NiW$_2$Ta$_3$ (Cmmm) | r2SCAN | density 16.63 g/cm³ | mean distance to the nearest neighbour 2.727 Å | lattice constant a 4.479 Å | lattice constant b 13.34 Å | lattice constant c 3.240 Å | mean distance from the W site to its 14 nearest neighbours 2.947 Å
GaSBr (Amm2) | HSE06+D3 | density 3.294 g/cm³ | mean distance to the nearest neighbour 2.217 Å | lattice constant a 3.616 Å | lattice constant b 7.400 Å | lattice constant c 6.846 Å | mean distance from the Br site to its first shell of neighbours 2.267 Å
Au3Sn4 (R-3m) | PBEsol | density 10.78 g/cm³ | mean distance to the nearest neighbour 2.802 Å | lattice constant a 4.365 Å | lattice constant c 29.85 Å | mean distance from the Au site to its 8 nearest neighbours 3.032 Å
BiCr$_2$Te$_6$ (P-31m) | PBEsol | density 7.270 g/cm³ | mean distance to the nearest neighbour 2.728 Å | lattice constant a 7.098 Å | lattice constant c 5.646 Å | mean distance from the Bi site to its 6 nearest neighbours 3.051 Å
Ba3Ga4Sn2 (C2/m) | r2SCAN | density 5.548 g/cm³ | mean distance to the nearest neighbour 2.891 Å | lattice constant a 13.06 Å | lattice constant b 4.543 Å | lattice constant c 9.390 Å | β of the conventional cell 93.83 °
Ag$_2$PdPtFe$_6$ (P4mm) | PBEsol | density 10.66 g/cm³ | mean distance to the nearest neighbour 2.588 Å | lattice constant a 2.712 Å | lattice constant c 18.06 Å | mean distance from the Ag site to its 12 nearest neighbours 2.734 Å
CdCu$_2$Y$_2$ (Immm) | PBEsol | density 6.834 g/cm³ | mean distance to the nearest neighbour 2.673 Å | lattice constant a 4.346 Å | lattice constant b 5.768 Å | lattice constant c 8.091 Å | mean distance from the Y site to its 15 nearest neighbours 3.264 Å
NbAgSi2 (P4/nmm) | r2SCAN | density 6.850 g/cm³ | mean distance to the nearest neighbour 2.636 Å | lattice constant a 3.669 Å | lattice constant c 9.255 Å | mean distance from the Nb site to its 8 nearest neighbours 2.687 Å
HfPd$_2$Ge$_2$ (I4/mmm) | r2SCAN | density 10.65 g/cm³ | mean distance to the nearest neighbour 2.539 Å | lattice constant a 3.972 Å | lattice constant c 10.61 Å | mean distance from the Pd site to its 4 nearest neighbours 2.475 Å
ordered Sr$_{0.8}$Ba$_{0.2}$O (I4/m) | PBEsol | density 5.334 g/cm³ | mean distance to the nearest neighbour 2.529 Å | lattice constant a 8.235 Å | lattice constant c 5.214 Å | mean distance from the Ba site to its 6 nearest neighbours 2.666 Å
HCl (Pm-3m), at 1.5 GPa | r²SCAN+rVV10 | density 2.477 g/cm³ | mean distance to the nearest neighbour 2.513 Å | shortest distance from H to another atom 2.513 Å; vs experiment: HCl (cubic, Fm-3m) at ambient pressure: density = 1.469 g/cm³ (107 K)
Fe2NiAl3 (P4/mmm) | r2SCAN | density 6.020 g/cm³ | mean distance to the nearest neighbour 2.454 Å | lattice constant a 2.868 Å | lattice constant c 8.428 Å | mean distance from the Ni site to its 14 nearest neighbours 2.645 Å
TaOI$_3$ (C2/m) | r²SCAN+D3(BJ) | density 6.110 g/cm³ | mean distance to the nearest neighbour 2.419 Å | lattice constant a 14.73 Å | lattice constant b 3.869 Å | lattice constant c 12.73 Å | β of the conventional cell 120.0 °
Zn2GaSn (Pmma) | PBEsol | density 7.218 g/cm³ | mean distance to the nearest neighbour 2.778 Å | lattice constant a 4.233 Å | lattice constant b 4.182 Å | lattice constant c 8.296 Å | mean distance from the Sn site to its 12 nearest neighbours 3.085 Å
Au$_2$LaSbAs (P4/nmm) | r2SCAN | density 10.26 g/cm³ | mean distance to the nearest neighbour 2.814 Å | lattice constant a 4.823 Å | lattice constant c 10.15 Å | mean distance from the Au site to its first shell of neighbours 2.698 Å
IrHf$_4$ (Ibam) | PBEsol | density 14.58 g/cm³ | mean distance to the nearest neighbour 2.751 Å | lattice constant a 5.930 Å | lattice constant b 12.98 Å | lattice constant c 5.366 Å | mean distance from the Ir site to its 10 nearest neighbours 2.751 Å